At the r²SCAN+rVV10 level, a short-circuited Mo(110)/Hf0.5Zr0.5O2(001)/Mo(110) capacitor with a polar Pca2_1 film (8 cation planes thick, ordered alloy, bcc Mo strained to fit the film, abrupt single-domain model, polarization counted from cubic fluorite, with 1 O added for each outermost cation at its top interface, polarized away from the top interface, planes counted from the interface that the polarization points away from) (remark: not checked against measurements) shows a DOS at the Fermi level in cation layer 1 of 0.029 per eV per cation, a DOS at the Fermi level in cation layer 2 of 0.0015 per eV per cation, a DOS at the Fermi level in cation layer 3 of 0.00011 per eV per cation, a DOS at the Fermi level in cation layer 4 of 1e-05 per eV per cation, a DOS at the Fermi level in cation layer 5 of 4.6e-05 per eV per cation and a DOS at the Fermi level in cation layer 6 of 0.00062 per eV per cation. According to r²SCAN+rVV10, a short-circuited W(110)/Hf0.5Zr0.5O2(001)/W(110) capacitor with a polar Pca2_1 film (8 cation planes thick, ordered alloy, bcc W strained to fit the film, abrupt single-domain model, polarization counted from cubic fluorite, with 1/2 O removed and 1/2 F added for each outermost cation at its top interface, polarized away from the top interface, planes counted from the interface that the polarization points away from) (remark: not checked against measurements) has a DOS at the Fermi level in cation layer 1 of 0.075 per eV per cation, a DOS at the Fermi level in cation layer 2 of 0.0037 per eV per cation, a DOS at the Fermi level in cation layer 3 of 0.00028 per eV per cation, a DOS at the Fermi level in cation layer 4 of 2.2e-05 per eV per cation, a DOS at the Fermi level in cation layer 5 of 5.4e-05 per eV per cation and a DOS at the Fermi level in cation layer 6 of 0.00059 per eV per cation. According to r²SCAN+rVV10, a shorted Hf0.5Zr0.5O2-based FeCAP (Pca21 phase, (001) orientation) with CoSi2(001) electrodes terminated by cobalt (8 cation planes thick, ordered alloy, fluorite-type CoSi2 strained to fit the film, abrupt single-domain model, polarization counted from cubic fluorite, planes counted from the interface that the polarization points away from) (remark: not checked against measurements; the electrode is strained by up to 5.1%) has a DOS at the Fermi level in cation layer 1 of 0.029 per eV per cation, a DOS at the Fermi level in cation layer 2 of 0.0020 per eV per cation, a DOS at the Fermi level in cation layer 3 of 0.00019 per eV per cation, a DOS at the Fermi level in cation layer 4 of 1.5e-05 per eV per cation, a DOS at the Fermi level in cation layer 5 of 1.6e-05 per eV per cation and a DOS at the Fermi level in cation layer 6 of 0.00024 per eV per cation. According to r²SCAN+rVV10, a shorted capacitor of polar (Pca21) Hf0.5Zr0.5O2 (001) between Ti-ended TiN(111) electrodes (8 cation planes thick, ordered alloy, rock-salt TiN strained to fit the film, abrupt single-domain model, polarization counted from cubic fluorite, with 1/6 O removed for each outermost cation at its top interface, polarized away from the top interface, planes counted from the interface that the polarization points away from) (remark: not checked against measurements; the film became distorted at an interface) has a DOS at the Fermi level in cation layer 1 of 0.26 per eV per cation, a DOS at the Fermi level in cation layer 2 of 0.017 per eV per cation, a DOS at the Fermi level in cation layer 3 of 0.0025 per eV per cation, a DOS at the Fermi level in cation layer 4 of 0.00042 per eV per cation, a DOS at the Fermi level in cation layer 5 of 0.0014 per eV per cation and a DOS at the Fermi level in cation layer 6 of 0.017 per eV per cation.